DFT results

Calculations on a neutral Sc vacancy in Sc6WO12 [R-3] with r2SCAN yield a vacancy-induced Δμ_tot of 1 Bohr magnetons.